Calculated properties

Task: estimate the DFT-PBEsol result for lutetium-doped ZrO$_2$ in the polar Pca2_1 phase, Lu on 12.5% of cation sites with compensating V_O on 3.12% of O sites (mechanically free, single Zr$_{28}$Lu$_4$O$_{62}$ SQS, monodomain, long axis as 1, polarization as 3, sign of P taken from the fluorite reference) (remark: not checked against measurements; uncertain, as one strain is very soft; functionals disagree widely).
Answer: piezoelectric strain coefficient d$_{33}$ -0.7 pm/V

Q: What does DFT (LDA) give for wurtzite Al$_{0.75}$Sc$_{0.25}$N carrying Si on the cation sublattice at 2.08% site occupancy and C on the anion sublattice at 2.08% site occupancy (σ = 0, monodomain, single SQS configuration, Al$_{35}$Sc$_{12}$SiCN$_{47}$) (remark: the same calculation in r2SCAN+rVV10 missed its lab check)?
A: The piezoelectric strain coefficient d$_{33}$ is 20.1 pm/V, the piezoelectric strain coefficient d$_{31}$ is -7.3 pm/V, the piezoelectric strain coefficient d$_{15}$ is -2.8 pm/V and the d33,f piezo coefficient of a clamped thin film (c-axis direction) is 11.35 pm/V.

Task: estimate the DFT (LDA) result for Pca2₁ HfO$_2$ with Sc on 6.25% and W on 3.12% of the cation sites (mechanically free, single Hf$_{29}$Sc$_2$WO$_{64}$ SQS, monodomain, long axis as 1, polarization as 3, sign of P taken from the fluorite reference) (remark: not checked against measurements).
Answer: piezoelectric strain coefficient d$_{33}$ -2.5 pm/V, piezoelectric strain coefficient d$_{31}$ -2.0 pm/V, piezoelectric strain coefficient d$_{32}$ -1.8 pm/V, piezoelectric strain coefficient d$_{15}$ -2.0 pm/V, piezoelectric strain coefficient d$_{24}$ 7.6 pm/V and d33,f piezo coefficient of a clamped thin film (c-axis direction) -3.77 pm/V

Task: estimate the hybrid DFT (HSE06) result for wurtzite-type AlN with calcium substituted on 16.7% and hafnium on 16.7% of the cation sites (σ = 0, monodomain, single SQS configuration, Al$_{32}$Ca$_8$Hf$_8$N$_{48}$) (remark: the same calculation in r2SCAN+rVV10 missed its lab check).
Answer: piezoelectric strain coefficient d$_{33}$ 13.0 pm/V, piezoelectric strain coefficient d$_{31}$ -5.6 pm/V, piezoelectric strain coefficient d$_{15}$ -3.7 pm/V and d33,f piezo coefficient of a clamped thin film (c-axis direction) 7.22 pm/V

Q: What does DFT-PBEsol give for polar orthorhombic (Pca21) HfO2 with Sn on 18.8% of the cation sites (stress-free, one quasi-random Hf26Sn6O64 cell, single domain, axis 1 the long one and 3 along the polarization as counted from fluorite) (remark: not checked against measurements; uncertain, as one strain is very soft)?
A: The piezoelectric strain coefficient d$_{33}$ is -4.4 pm/V, the piezoelectric strain coefficient d$_{31}$ is -11.9 pm/V, the piezoelectric strain coefficient d$_{32}$ is -0.5 pm/V, the piezoelectric strain coefficient d$_{15}$ is -7.7 pm/V and the piezoelectric strain coefficient d$_{24}$ is 3.7 pm/V.

Task: estimate the DFT (LDA) result for wurtzite AlN with Mg on 33.3% of the cation sites and V on 16.7% of the cation sites (stress-free, one quasi-random Al24Mg16V8N48 cell, single domain) (remark: the same calculation in r2SCAN+rVV10 missed its lab check; the gap is narrow, which makes responses unsure; functionals disagree widely).
Answer: piezoelectric strain coefficient d$_{33}$ 32.4 pm/V and d33,f piezo coefficient of a clamped thin film (c-axis direction) 17.20 pm/V

Q: What does r2SCAN+rVV10 give for Pca2₁ HfO$_2$ with Lu on 6.25% and Ta on 6.25% of the cation sites (mechanically free, single Hf$_{28}$Lu$_2$Ta$_2$O$_{64}$ SQS, monodomain, long axis as 1, polarization as 3, sign of P taken from the fluorite reference) (remark: not checked against measurements)?
A: The piezoelectric strain coefficient d$_{33}$ is -2.1 pm/V, the piezoelectric strain coefficient d$_{31}$ is -2.8 pm/V, the piezoelectric strain coefficient d$_{32}$ is -1.8 pm/V, the piezoelectric strain coefficient d$_{15}$ is -2.4 pm/V, the piezoelectric strain coefficient d$_{24}$ is 6.8 pm/V and the d33,f piezo coefficient of a clamped thin film (c-axis direction) is -3.48 pm/V.

Task: estimate the DFT (LDA) result for Pca2₁ ZrO$_2$ with In on 6.25% and Ta on 6.25% of the cation sites (mechanically free, single Zr$_{28}$In$_2$Ta$_2$O$_{64}$ SQS, monodomain, long axis as 1, polarization as 3, sign of P taken from the fluorite reference) (remark: not checked against measurements).
Answer: piezoelectric strain coefficient d$_{33}$ -3.4 pm/V, piezoelectric strain coefficient d$_{31}$ -1.8 pm/V, piezoelectric strain coefficient d$_{32}$ -2.4 pm/V, piezoelectric strain coefficient d$_{15}$ -2.2 pm/V, piezoelectric strain coefficient d$_{24}$ 8.9 pm/V and d33,f piezo coefficient of a clamped thin film (c-axis direction) -4.83 pm/V

Task: estimate the DFT-PBEsol result for polar orthorhombic (Pca21) ZrO2 with Sc on 6.25% of the cation sites and V on 6.25% of the cation sites (stress-free, one quasi-random Zr28Sc2V2O64 cell, single domain, axis 1 the long one and 3 along the polarization as counted from fluorite) (remark: not checked against measurements).
Answer: piezoelectric strain coefficient d$_{33}$ -3.2 pm/V, piezoelectric strain coefficient d$_{31}$ -10.5 pm/V, piezoelectric strain coefficient d$_{32}$ -4.7 pm/V, piezoelectric strain coefficient d$_{15}$ -13.0 pm/V, piezoelectric strain coefficient d$_{24}$ 11.1 pm/V and d33,f piezo coefficient of a clamped thin film (c-axis direction) -6.95 pm/V

Task: estimate the hybrid DFT (HSE06) result for Hf$_{0.5}$Zr$_{0.5}$O$_2$ in the polar orthorhombic Pca2_1 structure with W replacing 12.5% of the cations and 6.25% of the cation sites left empty for charge compensation (mechanically free, single Zr$_{14}$Hf$_{12}$W$_4$O$_{64}$ SQS, monodomain, long axis as 1, polarization as 3, sign of P taken from the fluorite reference) (remark: not checked against measurements; the polar phase is strongly distorted; uncertain, as one strain is very soft; functionals disagree widely).
Answer: piezoelectric strain coefficient d$_{33}$ -11.3 pm/V

Task: estimate the DFT-PBEsol result for polar orthorhombic (Pca21) HfO2 with Nb on 12.5% of the cation sites and N on 6.25% of the anion sites (stress-free, one quasi-random Hf28Nb4O60N4 cell, single domain, axis 1 the long one and 3 along the polarization as counted from fluorite) (remark: not checked against measurements).
Answer: piezoelectric strain coefficient d$_{33}$ -1.2 pm/V, piezoelectric strain coefficient d$_{31}$ -3.4 pm/V, piezoelectric strain coefficient d$_{32}$ -1.9 pm/V, piezoelectric strain coefficient d$_{15}$ -4.0 pm/V, piezoelectric strain coefficient d$_{24}$ 8.0 pm/V and d33,f piezo coefficient of a clamped thin film (c-axis direction) -2.86 pm/V

Q: What does r2SCAN+rVV10 give for Pca2₁ Hf$_{0.5}$Zr$_{0.5}$O$_2$ with Y on 3.12% and Ta on 3.12% of the cation sites (mechanically free, single Hf$_{15}$Zr$_{15}$YTaO$_{64}$ SQS, monodomain, long axis as 1, polarization as 3, sign of P taken from the fluorite reference) (remark: not checked against measurements)?
A: The piezoelectric strain coefficient d$_{33}$ is -2.4 pm/V, the piezoelectric strain coefficient d$_{31}$ is -2.8 pm/V, the piezoelectric strain coefficient d$_{32}$ is -2.3 pm/V, the piezoelectric strain coefficient d$_{15}$ is -2.7 pm/V, the piezoelectric strain coefficient d$_{24}$ is 7.5 pm/V and the d33,f piezo coefficient of a clamped thin film (c-axis direction) is -4.05 pm/V.

Task: estimate the DFT-PBEsol result for wurtzite Al0.75Sc0.25N with Ca on 8.33% of the cation sites and Hf on 8.33% of the cation sites (stress-free, one quasi-random Al28Sc12Hf4Ca4N48 cell, single domain) (remark: the same calculation in r2SCAN+rVV10 missed its lab check).
Answer: piezoelectric strain coefficient d$_{33}$ 39.9 pm/V, piezoelectric strain coefficient d$_{31}$ -14.5 pm/V, piezoelectric strain coefficient d$_{15}$ -2.9 pm/V and d33,f piezo coefficient of a clamped thin film (c-axis direction) 17.24 pm/V

Q: What does DFT (LDA) give for wurtzite ZnO with Mg on 66.7% of the cation sites (stress-free, one quasi-random Mg32Zn16O48 cell, single domain) (remark: the same calculation in r2SCAN+rVV10 missed its lab check)?
A: The piezoelectric strain coefficient d$_{33}$ is 22.9 pm/V, the piezoelectric strain coefficient d$_{31}$ is -9.7 pm/V, the piezoelectric strain coefficient d$_{15}$ is -9.2 pm/V and the d33,f piezo coefficient of a clamped thin film (c-axis direction) is 10.21 pm/V.

Task: estimate the hybrid DFT (HSE06) result for wurtzite-type ZnO with lithium substituted on 4.17% and scandium on 4.17% of the cation sites (σ = 0, monodomain, single SQS configuration, Zn$_{44}$Li$_2$Sc$_2$O$_{48}$) (remark: the same calculation in r2SCAN+rVV10 missed its lab check).
Answer: piezoelectric strain coefficient d$_{33}$ 11.6 pm/V, piezoelectric strain coefficient d$_{31}$ -5.4 pm/V, piezoelectric strain coefficient d$_{15}$ -9.9 pm/V and d33,f piezo coefficient of a clamped thin film (c-axis direction) 6.20 pm/V

Q: What does r2SCAN+rVV10 give for wurtzite-type ZnO with sodium substituted on 4.17% and indium on 4.17% of the cation sites (σ = 0, monodomain, single SQS configuration, Zn$_{44}$Na$_2$In$_2$O$_{48}$) (remark: this method missed its lab check)?
A: The piezoelectric strain coefficient d$_{33}$ is 15.6 pm/V, the piezoelectric strain coefficient d$_{31}$ is -7.4 pm/V, the piezoelectric strain coefficient d$_{15}$ is -15.0 pm/V and the d33,f piezo coefficient of a clamped thin film (c-axis direction) is 7.16 pm/V.